ordered Li2S0.5Se0.5 (P4/mmm), Cl_S, 1 in 4 | HSE06 | calculated largest gap near E_F 3.592 eV | calculated energy gap between occupied and unoccupied states 0.000 eV
bismuth(III) telluride, freestanding sheet | HSE06 | calculated largest gap near E_F 1.655 eV | calculated energy gap between occupied and unoccupied states 1.655 eV